orthorhombic CoNi4 [Immm, no. 71] was studied in PBEsol, where its polycrystalline P-wave velocity equals 6.432 km s⁻¹, its polycrystalline shear wave velocity equals 3.516 km s⁻¹ and its θ_D from elastic constants equals 535.0 K. r-BN [R3m, no. 160] (-2% uniaxial strain parallel to [11-20]) was studied in LDA, where its strain-induced change in total energy equals 9.627 meV atom⁻¹ and its uniaxial stress (+ tensile, − compressive) equals -18.35 GPa. Hf3W2 [R-3m] was studied in PET-OMAD-S (machine-learned potential), where its bulk elastic modulus equals 140 GPa. monoclinic ordered SrAg2GaSn0.5Si0.5 [C2, no. 5] was studied in r2SCAN, where its mean Sn–neighbor distance (8 nearest neighbors) equals 2.997 Å and its mean Si–neighbor distance (8 nearest neighbors) equals 2.873 Å.